First-principles data

rev-vdW-DF2 predicts that (CH3)2NNH2* on O-precovered Ru(0001), 9.8 O nm⁻² (surface cell area 1.02 nm²) has a net Bader charge on the adsorbate of 0.34 e, a work function change on adsorption of -1.70 eV and a highest harmonic wavenumber of the adsorbate of 3353 cm-1.